{"formula": "In1 O6 Pd3", "sg": "Cmmm, orthorhombic", "xc": "r2SCAN meta-GGA", "energy difference E_non-AM − EAM between the most stable non-altermagnetic and altermagnetic orders [meV per magnetic atom]": 0.5}
{"formula": "ramsdellite manganese dioxide", "sg": "Pnma, orthorhombic", "xc": "r²SCAN+U", "energy difference E_non-AM − EAM between the most stable non-altermagnetic and altermagnetic orders [meV per magnetic atom]": 3.5}